Task: estimate the r2SCAN result for an O atom (bonded to 3 Ga at 1.83 to 1.92 Å) (the lower in coupling of 2 such) in Ga₂O₃ in the amorphous phase (no defects, quench #5) (remark: such values missed their lab check; a learned potential made the glass).
Answer: quadrupole coupling C_Q of ¹⁷O 6.19 MHz and field-gradient asymmetry η 0.28

Task: estimate the r2SCAN result for F diffusion along the Σ5 (210)[001] symmetric tilt grain boundary in bcc Mo (remark: this method missed its lab check).
Answer: segregation energy from its most stable site in bulk Mo (negative if bound) -2.68 eV

Q: What does PBE0-D3(BJ)/SMD//B3LYP-D4 give for the reaction of H₃O⁺(aq) with the Al₂O₃ model cluster AlF₂(H₂O)-OAl(OH)₂(H₂O) that hydrolyzes the Al–O bond (3 additional explicit water molecules, 1 M etchant, hydrolysis) (remark: this method missed its lab check; the metal has fewer neighbors than in many solids, so may react far more easily than its film; the metal may hold too few waters; ωB97M-V's barriers on metals are below measured ones; forms with a further bridge, which can be much lower, were left out)?
A: The Gibbs energy barrier at 25 °C (largest rise from the reactants or any minimum reached first) is 34.7 kJ/mol and the log10 of the Eyring rate per bond in s⁻¹ (25 °C, 1 mol/L of etchant) is 6.7.

Q: What does r²SCAN ΔSCF on r²SCAN+rVV10 geometries give for a C atom (in C12H21O5Ti; bonded to 3 H and O; one of 2 alike) of the adsorbed product of the step O-Ti(C5Me5)(OMe)2* + O3 → O-Ti(OMe)2(C5Me5O3)* (earlier: Ti(C5Me5)(OMe)3 binds at O-H and loses OMe as MeOH) on silanol-terminated SiO₂ (α-cristobalite, (101) face) with 4.9 single ≡Si–OH sites per nm² (surface coverage 0.61 nm⁻²) (remark: not checked against measurements; the product may have lower forms)?
A: The core-level C 1s binding-energy shift (relative to C bonded to 3 H and O in gaseous Ti(C5Me5)(OMe)3) is 0.38 eV, the initial-state part of the C 1s shift (relative to C bonded to 3 H and O in gaseous Ti(C5Me5)(OMe)3) is 0.96 eV and the final-state (screening) part of the C 1s shift (relative to C bonded to 3 H and O in gaseous Ti(C5Me5)(OMe)3) is -0.58 eV.